First-principles data

Compound; System; Method; Remark; Adsorption energy (negative if bound) [eV]
Ru(dmpd)2 adsorbed on Ru(0001) precovered with 3.8 NH per nm²; 1.59 nm² cell, dmpd: 2,4-dimethylpentadienyl; rev-vdW-DF2; this method missed its lab check on clean surfaces; -0.72